| Formula | Space group | System | Method | Remark | Result |
|---|---|---|---|---|---|
| H/Si(100)-(2×1) with H-Si-Si-H dimers | - | etch step (*Si)2(*SiH)Si(OH) + H2O(g) → (*Si)(*SiH)Si(OH)2 + *SiH (H2O breaking the Si-Si back bond), simulation cell of 1.18 nm² | r²SCAN+rVV10 | not checked against measurements | adsorption energy before reaction (negative if bound) -0.51 eV; reaction energy (from the separated reactants to the product) -0.37 eV; reaction energy (from the separated reactants to the product, at the best site found) -0.43 eV |
| gas-phase dissociative ionization e⁻ + hmds → (CH3)3SiN + SiMe3⁺ + 2 e⁻ | - | parent molecule: bis(trimethylsilyl)aminyl radical | r²SCAN-D4//ωB97X-D3(BJ) | not checked against measurements | thermochemical threshold energy at 0 K 10.57 eV |
| CH$_{3}$CH* → CH$_{3}$* + CH* on Al/Ir-terminated IrAl(110) | - | - | RPBE//rev-vdW-DF2 | - | activation barrier from the adsorbed reactant 1.32 eV |
| ordered Ge$_{0.25}$Si$_{0.75}$ | P-4m2 | P-on-Si substitution (P$_\text{Si}$), at the 1c position of the ordered alloy, a site surrounded by 4 Si at 2.36 Å on average, with chemical potentials set to their elemental values | HSE | not checked against measurements | formation energy with Fermi level in mid gap -0.03 eV; most stable charge with Fermi level in mid gap 1 e; formation energy with Fermi level at valence band top (charge +1) -0.49 eV |